FeAs2 (Pnnm) by phonons at Γ and the response to a field (r2SCAN) => static permittivity, as AMSET was given it 35.2, polar phonon's effective energy 42 meV
InS (Pnnm), temperature: 600, bands: hse06, carriers: electrons, doping: 19 by phonons at Γ and the response to a field (r2SCAN) => static permittivity, as AMSET was given it 13.7, polar phonon's effective energy 32 meV
TlCuHfSe₃ (Cmcm), temperature: 600, bands: hse06, carriers: electrons, doping: 19 by phonons at Γ and the response to a field (r2SCAN+rVV10) => static permittivity, as AMSET was given it 38.9, polar phonon's effective energy 17 meV
Na₂AuP (C2/c) by phonons at Γ and the response to a field (r2SCAN) => static permittivity, as AMSET was given it 12.1, polar phonon's effective energy 20 meV